Computed values

r²SCAN gives a Ga atom (bonded to 4 O; 2.99 Å from the defect) at an O vacancy holding one H (charge -1; as H on metal; the missing O was bonded to 3 In; nearest metals In at 1.8 Å, In at 2.3 Å, In at 2.5 Å, Zn at 2.9 Å and Ga at 3.0 Å) in amorphous In-Ga-Zn oxide (In:Ga:Zn = 2:3:1) (remark: not checked against measurements; a learned potential made the glass; metals trap two of the electrons, and in HSE06 such forms are almost never as stable as charge +1; without the cell's charged background, about 0.2 eV higher per unit of positive charge; with the core hole its sign may differ) an initial-state Ga 1s core-level binding energy shift relative to the Ga average in the defect-free film of -0.58 eV and a Ga 1s BE shift (initial state only, same atom, defective minus pristine) of 0.09 eV.
r²SCAN gives a Ga atom (bonded to 4 O; 3.33 Å from the defect) at an O vacancy holding one H (charge -1; as H on metal; the missing O was bonded to 1 In, 1 Ga and 2 Zn; nearest metals Ga at 2.0 Å, Zn at 2.1 Å, Zn at 2.1 Å, In at 2.5 Å and Ga at 3.3 Å) in amorphous InGaZnO_x (In/Ga/Zn molar ratio 3/1/2) (remark: not checked against measurements; a learned potential made the glass; it may ionize in a larger cell; metals trap two of the electrons, and in HSE06 such forms are almost never as stable as charge +1; without the cell's charged background, about 0.2 eV higher per unit of positive charge; with the core hole its sign may differ) an initial-state Ga 1s core-level binding energy shift relative to the Ga average in the defect-free film of -0.10 eV and a Ga 1s BE shift (initial state only, same atom, defective minus pristine) of -0.04 eV.
r²SCAN gives a Ga atom (bonded to 4 O; 3.07 Å from the defect) at an O vacancy holding two H (charge 0; as two H on metals; the missing O was bonded to 2 Ga and 1 Zn; nearest metals Ga at 1.8 Å, Zn at 2.0 Å, Zn at 3.0 Å, Zn at 3.1 Å and Ga at 3.2 Å) in amorphous Ga-Zn-O with Ga:Zn = 1:1 (remark: not checked against measurements; a learned potential made the glass; includes a lasting rearrangement of the glass; with the core hole its sign may differ) an initial-state Ga 1s core-level binding energy shift relative to the Ga average in the defect-free film of 0.11 eV and a Ga 1s BE shift (initial state only, same atom, defective minus pristine) of -0.12 eV.
r²SCAN gives a Ga atom (bonded to 3 O and 1 H; to 4 O without the defect; 1.69 Å from the defect) at an O vacancy holding one H (charge +1; as H on metal; the missing O was bonded to 2 Ga; nearest metals Ga at 1.8 Å, Ga at 2.0 Å, Ga at 2.7 Å, In at 3.3 Å and In at 3.6 Å) in amorphous In-Ga-O with In:Ga = 1:2 (remark: not checked against measurements; a learned potential made the glass; without the cell's charged background, about 0.2 eV higher per unit of positive charge; with the core hole its sign may differ) an initial-state Ga 1s core-level binding energy shift relative to the Ga average in the defect-free film of 0.97 eV and a Ga 1s BE shift (initial state only, same atom, defective minus pristine) of 0.83 eV.
r²SCAN gives a Ga atom (bonded to 4 O; 3.46 Å from the defect) at an O vacancy holding two H (charge +2; as one H on metal and a hydroxyl; the missing O was bonded to 2 Ga and 2 Zn; nearest metals Zn at 1.5 Å, Ga at 1.9 Å, Zn at 2.2 Å, Ga at 2.3 Å and Ga at 3.3 Å) in amorphous InGaZnO_x (In/Ga/Zn molar ratio 1/3/2) (remark: not checked against measurements; a learned potential made the glass; without the cell's charged background, about 0.2 eV higher per unit of positive charge; with the core hole its sign may differ) an initial-state Ga 1s core-level binding energy shift relative to the Ga average in the defect-free film of 0.38 eV and a Ga 1s BE shift (initial state only, same atom, defective minus pristine) of -0.03 eV.
r²SCAN predicts that a Ga atom (bonded to 4 O; 3.59 Å from the defect) at an O vacancy holding two H (charge +2; as one H on metal and a hydroxyl; the missing O was bonded to 1 In, 1 Ga and 1 Zn; nearest metals Ga at 2.1 Å, Zn at 2.2 Å, In at 2.7 Å, Ga at 2.8 Å and Zn at 3.1 Å) in amorphous InGaZnO_x (In/Ga/Zn molar ratio 1/4/1) (remark: not checked against measurements; a learned potential made the glass; without the cell's charged background, about 0.2 eV higher per unit of positive charge; with the core hole its sign may differ) has an initial-state Ga 1s core-level binding energy shift relative to the Ga average in the defect-free film of 0.65 eV and a Ga 1s BE shift (initial state only, same atom, defective minus pristine) of 0.25 eV.
r²SCAN gives a Ga atom (bonded to 4 O; 2.73 Å from the defect) at interstitial H (charge +1; as a hydroxyl; nearest metals Ga at 2.4 Å, Zn at 2.6 Å, Ga at 2.7 Å, Ga at 3.3 Å and In at 3.4 Å) in amorphous In-Ga-Zn oxide (In:Ga:Zn = 1:2:1) (remark: not checked against measurements; a learned potential made the glass; without the cell's charged background, about 0.2 eV higher per unit of positive charge; with the core hole its sign may differ) an initial-state Ga 1s core-level binding energy shift relative to the Ga average in the defect-free film of 0.09 eV and a Ga 1s BE shift (initial state only, same atom, defective minus pristine) of 0.17 eV.
r²SCAN predicts that a Ga atom (bonded to 4 O; 3.18 Å from the defect) at interstitial H (charge +1; as a hydroxyl; nearest metals Ga at 2.4 Å, Zn at 2.5 Å, Ga at 3.0 Å, Ga at 3.1 Å and Ga at 3.2 Å) in amorphous Ga-Zn-O with Ga:Zn = 5:1 (remark: not checked against measurements; a learned potential made the glass; without the cell's charged background, about 0.2 eV higher per unit of positive charge; with the core hole its sign may differ) has an initial-state Ga 1s core-level binding energy shift relative to the Ga average in the defect-free film of 0.18 eV and a Ga 1s BE shift (initial state only, same atom, defective minus pristine) of 0.50 eV.
r²SCAN predicts that a Ga atom (bonded to 4 O; to 5 O without the defect; 2.26 Å from the defect) at an O vacancy (charge 0; the missing O was bonded to 1 In and 2 Ga; nearest metals Ga at 1.5 Å, In at 1.8 Å, Ga at 2.3 Å, Ga at 3.2 Å and Ga at 3.4 Å) in amorphous In-Ga oxide (In:Ga = 1:5) (remark: not checked against measurements; a learned potential made the glass; with the core hole its sign may differ) has an initial-state Ga 1s core-level binding energy shift relative to the Ga average in the defect-free film of 0.58 eV and a Ga 1s BE shift (initial state only, same atom, defective minus pristine) of 0.43 eV.
r²SCAN predicts that a Ga atom (neighbours O at 1.79, 1.83, 1.86 and 2.03 Å; nearest metal Ga at 3.07 Å; 2.4 Å from the defect) at interstitial H (charge +1; as a hydroxyl; nearest metals Ga at 2.4 Å, Ga at 2.4 Å, Ga at 2.6 Å, Ga at 2.7 Å and Ga at 3.4 Å) in Ga2O3 with an amorphous structure (remark: not checked against measurements; a learned potential made the glass; without the cell's charged background, about 0.2 eV higher per unit of positive charge; with the core hole its sign may differ) has an initial-state Ga 1s core-level binding energy shift relative to the Ga average in the defect-free film of 0.76 eV and a Ga 1s BE shift (initial state only, same atom, defective minus pristine) of 0.73 eV.
r²SCAN gives a Ga atom (bonded to 4 O; 3.80 Å from the defect) at an O vacancy with one H 3.4 Å away (charge -1; as H on metal; the missing O was bonded to 1 Ga and 3 Zn; the metals nearest to the vacant site are Zn at 1.5 Å, Ga at 1.6 Å, Zn at 2.8 Å, Zn at 3.3 Å and Zn at 3.4 Å) in amorphous InGaZnO_x (In/Ga/Zn molar ratio 1/1/2) (remark: not checked against measurements; a learned potential made the glass; metals trap two of the electrons, and in HSE06 such forms are almost never as stable as charge +1; without the cell's charged background, about 0.2 eV higher per unit of positive charge; with the core hole its sign may differ) an initial-state Ga 1s core-level binding energy shift relative to the Ga average in the defect-free film of 0.09 eV and a Ga 1s BE shift (initial state only, same atom, defective minus pristine) of 0.12 eV.
r²SCAN gives a Ga atom (bonded to 4 O; 3.25 Å from the defect) at an O vacancy (charge +2; the missing O was bonded to 1 Ga and 3 Zn; nearest metals Ga at 2.0 Å, Zn at 2.1 Å, Zn at 2.6 Å, Zn at 2.7 Å and Ga at 3.2 Å) in amorphous Ga-Zn-O with Ga:Zn = 1:5 (remark: not checked against measurements; a learned potential made the glass; without the cell's charged background, about 0.2 eV higher per unit of positive charge; with the core hole its sign may differ) an initial-state Ga 1s core-level binding energy shift relative to the Ga average in the defect-free film of 0.44 eV and a Ga 1s BE shift (initial state only, same atom, defective minus pristine) of 0.50 eV.